HSE06 hybrid DFT run on tetragonal SrPdSn2Si (I4mm) finished: mean density of states in a window of roughly ±0.2 eV centred on EF = 0.230 states/eV per atom, Hill shear modulus = 32.11 GPa, VRH Young's modulus = 83.90 GPa, second-order elastic constant C11 = 103.3 GPa, second-order elastic constant C12 = 53.64 GPa, second-order elastic constant C13 = 56.97 GPa
WC run on tetragonal Y2IrAgC (P4/mmm) finished: mean density of states in a window of roughly ±0.2 eV centred on EF = 0.324 states/eV per atom
GGA-PBEsol run on rhombohedral SrZn2Ga (R-3m) finished: mean density of states in a window of roughly ±0.2 eV centred on EF = 0.523 states/eV per atom, average electron speed at the Fermi level = 6.111 10⁵ m/s, Hill shear modulus = 22.21 GPa, VRH Young's modulus = 57.49 GPa, νH = 0.294, isotropic aggregate VP = 3.750 km s⁻¹
LAK run on tetragonal CaIr2SiPb (I4mm) finished: mean density of states in a window of roughly ±0.2 eV centred on EF = 0.273 states/eV per atom
DFT-LDA run on tetragonal Ag9Cu (P4/mmm) finished: mean density of states in a window of roughly ±0.2 eV centred on EF = 0.260 states/eV per atom
PBEsol+SOC run on tetragonal Co2IrSi3 (P4/mmm), using the Ru2IrSi3 cell parameters finished: mean density of states in a window of roughly ±0.2 eV centred on EF = 0.963 states/eV per atom, largest atomic spin magnetic moment = 0.503 μ_B, largest single-atom μ_orb (magnitude) = 0.019 μ_B
r2SCAN+D3(BJ) run on rhombohedral BiSbAs2 (R3m), uniaxial [1-100] strain of +0.5% finished: mean density of states in a window of roughly ±0.2 eV centred on EF = 0.150 states/eV per atom, strain energy = 0.151 meV per atom, stress along the uniaxial loading direction (positive for tension) = 0.359 GPa, average electron speed at the Fermi level = 5.503 10⁵ m/s
HSE06 hybrid DFT run on orthorhombic NiP2 (Pnnm) finished: mean density of states in a window of roughly ±0.2 eV centred on EF = 0.128 states/eV per atom